Simulation summary

TiMo5AlAg [Pmm2] by DFT (PBEsol) → volume 15.3 Å³/atom
Ca2FeO2F2 [I4/mmm] by r2SCAN meta-GGA → magnetic moment 0.52 μB/atom
orthorhombic Ti3Sn by BEEF-vdW → density of states within about 0.4 eV of the Fermi level 1.215 states/eV per atom
Mg2Ga2Se5 [P-3m1] by r²SCAN+D3(BJ) → computed smallest direct gap 0.977 eV